DFT results

Crystal  Space group  Theory  Result
ZrScN2  P4/mmm  MS2  average DOS within approximately ±0.4 eV of the Fermi level 0.203 states/eV per atom
A15 Ti3Ir  Pm-3n  r2SCAN meta-GGA  average DOS within approximately ±0.2 eV of the Fermi level 1.221 states/eV per atom